DFT results

[HSE06] Ni5Sn in R32, Co substituting for Ni (next to 9 Ni and 3 Sn), 1 in 20 (remark: doubtful: it includes the strain energy of another functional's geometry): substitutional energy = -1.18 eV
[PET-MAD-S 1.6 (machine-learned potential)] SrPd2GaSi in P4/nmm: wavenumber of the lowest-lying optical phonon at the Brillouin zone centre (negative if imaginary) = 65.00 cm^-1
[TASK] As2Zr3 in Pnma: density of states within about 0.4 eV of the Fermi energy = 0.462 states/eV per atom
[HSE06] CuLaY2 in P4/mmm: density of states within about 0.2 eV of the Fermi energy = 0.895 states/eV per atom, avg. Fermi velocity v_F = 4.093 10⁵ m/s
[PBEsol] orthorhombic Se2Si in Ibam, Cd atom occupying a Si lattice site, substitution level 1/12 (remark: doubtful: it includes the strain energy of another functional's geometry): substitutional energy = 2.14 eV
[PBEsol] V5Mo in Cmmm: volume per atom = 13.3 A^3/atom
[PET-OMat-S (machine-learned potential)] MnNi3 in P6_3/mmc, (0001) slab, 8.1 Å thick film: surface energy γ = 1.98 J/m²
[r²SCAN+rVV10] CoIn3Y8 in P6_3mc, neutral antisite Y on the In sublattice, 24-atom simulation cell, with respect to the elemental phases (remark: doubtful: it includes the strain energy of another functional's geometry): formation energy E_f = 3.10 eV
[r2SCAN] CoPt2W in I4/mmm, Zr atom occupying a W lattice site, substitution level 1/9: substitutional energy = -2.93 eV
[PBEsol] Mo3Ti2 in C2/m, (100) slab, 6.3 Å thick film: density of states within about 0.2 eV of the Fermi energy = 1.285 states/eV per atom
[PBEsol] BaZnTiSe4 in P4/nbm, (101) surface, 9.6 Å film: ionization energy = 5.18 eV
[BLYP+D3(BJ)] AuBO2 in C2/c (remark: doubtful: it relaxed to a cell whose proportions differ from the given one's by over 8%): volume per atom = 12.8 A^3/atom
[HSE06] CoZnZr in P-62m, (10-10) slab, 5.9 Å thick film (remark: doubtful: it includes the strain energy of another functional's geometry): surface energy γ = 2.03 J/m²
[r2SCAN] AsNaTe2Zr2 in R-3m, neutral vacant As site, 24-atom supercell: average outward movement of the atoms coordinating the defect site = 0.018 Å, largest displacement of a host atom = 0.076 Å
[HSE06] CoCu3 in P-6m2: density of states within about 0.2 eV of the Fermi energy = 0.267 states/eV per atom, spin polarisation in the vicinity of the Fermi level = -11.03 %, maximum local spin moment = 2.104 μ_B
[HSE06] CuGe2La2Pd in P-6m2: density of states within about 0.4 eV of the Fermi energy = 0.445 states/eV per atom